DFT results

amorphous InGaZnO4 (cooled at 270 K/ps), O atom (bonded to 1 In, 1 Ga and 1 Zn; 3.83 Å from the defect) (the higher in coupling of 2 such) at an O vacancy (charge +2; the missing O was bonded to 2 In and 1 Zn; nearest metals Zn at 2.0 Å, In at 2.5 Å, In at 2.6 Å, Zn at 2.8 Å and Zn at 3.0 Å) | HSE06 on r2SCAN geometries (remark: such values missed their lab check; a learned potential made the glass; includes a lasting rearrangement of the glass) | C_Q(¹⁷O) 5.27 MHz